First-principles data

Ta (space group Im-3m), free-standing 0.46 nm diameter [100] nanowire, 3 atoms per repeat, 300 K, current along the wire by RPBE on rescaled r2SCAN geometries (remark: not checked against measurements; functionals differ widely on its moments) => ballistic conductance 2.45 G₀, ballistic conductance per cross-sectional area 1.14 ×10¹⁵ S/m², ratio to the bulk's ballistic conductance per area 0.652, ratio to the bulk's conductivity (at the same constant relaxation time) 0.455